Simulation summary

Ge(110), with one H on each top Ge atom, after adsorbing 26.5 O per nm², removal of one surface atom as Ge(g), 1.36 nm² cell; HSE06//r²SCAN+rVV10 (remark: not checked against measurements; a rebuilt layer, which a real surface needn't reach; an upper bound); removal energy at the easiest site found, with any ligands taken from the surface: 4.47 eV